DFT results

1. SrLa3Mg4 (Pmmm): r2SCAN meta-GGA formation energy -0.09 eV/atom
2. SnMgCaO4 (Imma): r2SCAN meta-GGA formation energy -2.57 eV/atom